Within r2SCAN, the arsenic interstitial (Asᵢ) in Ruddlesden-Popper Ba₂ZrO₄ is found to have a change of the cell's net moment with one As atom added of 1 μB.